Simulation summary

a collision-limit estimate on r²SCAN-D4//PBE0-D3(BJ) with Lindemann falloff predicts that the gas-phase reaction Ta((CH3)3CN)(N(CH3)2)3 → Ta(CH3C(CH3)N)(N(CH3)2)3 + CH3 (remark: not checked against measurements) has a log10 of an upper bound on the rate constant in s⁻¹ at 300 °C, in 100 Pa of N2 of -4.0.
a collision-limit estimate on r²SCAN-D4//PBE0-D3(BJ) with Lindemann falloff predicts that the gas-phase reaction MoOBr3 → MoOBr2 + Br (remark: not checked against measurements) has a log10 of an upper bound on the rate constant in s⁻¹ at 300 °C, in 100 Pa of N2 of -11.0.
transition-state theory on ωB97M(2)//PBE0-D3(BJ) with Lindemann falloff predicts that the gas-phase reaction Cu(Me-amd) → CuH + CH3NC(CH3)NCH2 (Me-amd: N,N'-dimethylacetamidinate) (remark: the same calculation in ωB97M-V missed its lab check on main-group rates; the saddle lies below the separated products) has a log10 of an upper bound on the rate constant in s⁻¹ at 300 °C, in 100 Pa of N2 of 2.0.
a collision-limit estimate on CCSD(T)//PBE0-D3(BJ) with Lindemann falloff gives the gas-phase reaction SiH2F2 → SiHF2 + H (remark: not checked against measurements) a log10 of an upper bound on the rate constant in s⁻¹ at 300 °C, in 100 Pa of N2 of -22.2.
a collision-limit estimate on r²SCAN-D4//PBE0-D3(BJ) with Lindemann falloff predicts that the gas-phase reaction Al(C2H5)2(CH3O) → Al(C2H5)2 + CH3O (remark: not checked against measurements) has a log10 of an upper bound on the rate constant in s⁻¹ at 300 °C, in 100 Pa of N2 of -22.6.
a collision-limit estimate on ωB97M-V//PBE0-D3(BJ) with Lindemann falloff gives the gas-phase reaction IrF3 → IrF2 + F (remark: not checked against measurements) a log10 of an upper bound on the rate constant in s⁻¹ at 300 °C, in 100 Pa of N2 of -13.8.
a collision-limit estimate on ωB97M(2)//PBE0-D3(BJ) with Lindemann falloff gives the gas-phase reaction Ru(dmpd)2 → Ru(CH3C(CH2)CHC(CH2)CH2)(dmpd) + H (dmpd: 2,4-dimethylpentadienyl) (remark: not checked against measurements) a log10 of an upper bound on the rate constant in s⁻¹ at 300 °C, in 100 Pa of N2 of -18.5.
a collision-limit estimate on CCSD(T)//PBE0-D3(BJ) with Lindemann falloff gives the gas-phase reaction Ru(CO)5 → Ru(CO)4 + CO (remark: not checked against measurements) a log10 of an upper bound on the rate constant in s⁻¹ at 300 °C, in 100 Pa of N2 of 5.1.